formula  space group  system  functional  remark  result  observed
ordered In$_{0.75}$Al$_{0.25}$As  No. 6  -  HSE  -  calculated direct band gap 0.870 eV  -
Ag4Cl3Br  I-42m  -1.5% uniaxial strain along [001]  HSE  -  calculated direct band gap 2.623 eV  -
double perovskite NaLa$_{2}$TaO$_{6}$  -  sheared by +0.75% between the [010] and [100] axes  r²SCAN  -  calculated direct band gap 4.639 eV  -
SrBe$_{2}$P$_{2}$  No. 164  -  HSE  -  calculated direct band gap 1.796 eV  -
magnesium orthosilicate (Mg$_{2}$SiO$_{4}$)  No. 122  under an applied pressure of 1.5 GPa  HSE  -  calculated direct band gap 6.743 eV  Mg2SiO4 (forsterite, Pnma) at ambient pressure: band gap = 8.4 eV (single crystal)
Mg$_{4}$TaNbN$_{6}$  No. 8  under an applied pressure of 10 GPa  r²SCAN  -  calculated direct band gap 2.171 eV  -
PbGeO$_{4}$  No. 109  -  r2SCAN+rVV10  -  calculated direct band gap 0.398 eV  -
Mg3BN3  P4/mmm  at 4 GPa  r2SCANh  -  calculated direct band gap 1.482 eV  -
Sr2Zn2O2SeTe  P3m1  on the lattice of Ba2Zn2O2SeTe  WC  -  calculated direct band gap 0.691 eV  -
Rb$_{2}$KTlI$_{4}$  No. 10  -  DSH+SOC  -  calculated direct band gap 5.260 eV  -
tin disulfide (SnS$_{2}$)  No. 227  -3.6% [001] uniaxial strain  LDA  -  calculated direct band gap 0.817 eV  unstrained SnS2 (CdI2 type (C6), P-3m1): smallest direct gap = 2.88 eV (direct transition, optical absorption)
Cd3Zn2Se3STe  Cm  -1% uniaxial strain along [010]  HSE  -  calculated direct band gap 1.253 eV; elastic strain energy 0.480 meV per atom; uniaxial stress σ (positive in tension) -0.572 GPa  -
Sr$_{3}$Ga$_{3}$Ge$_{2}$SbO$_{14}$  No. 150  under biaxial strain of -1.5% in the (0001) plane  evGW@r2SCAN  -  calculated direct band gap 6.389 eV  -
ordered In$_{0.125}$Ga$_{0.875}$As  No. 160  -  SOGGA  doubtful: the gap is so narrow that the bands may be crossed or inverted  calculated direct band gap 0.025 eV  -
LiMgP  No. 166  -  WC  -  calculated direct band gap 2.132 eV  -
LaAlBr6  Fm-3m  -  GW (G0W0 from HSE06)  -  calculated direct band gap 5.267 eV  -